Calculated properties

Task: estimate the DFT (r2SCAN) result for O interstitial near the amorphous SiO₂/amorphous InGaZnO₄ interface (5.1 Å into the amorphous InGaZnO4 from interface 1, bonded to 1 O at charge +2, bonded to 1 Ga + 1 In + 1 Zn at charge 0) (remark: one site in one model; the glass itself may hold the carrier; includes a wider rearrangement of the stack; the defect moves or rebonds away from this site; not converged with the cell's size; its depth differs with its charge; the same calculation in HSE06 missed its lab check).
Answer: +2/0 trap level above the valence band edge of amorphous InGaZnO₄ 0.70 eV

Q: What does HISS give for N on O's site with added H near the interface of amorphous Al2O3 on amorphous InGaZnO4 (6.5 Å into the amorphous InGaZnO4 from interface 1) (remark: one site in one model; a metastable level in HSE06; the passivant doesn't stay bonded at the defect; includes a wider rearrangement of the stack; an unsure charge correction; the same calculation in HSE06 missed its lab check)?
A: The +4/+3 trap level above the valence band edge of amorphous InGaZnO₄ is 2.39 eV.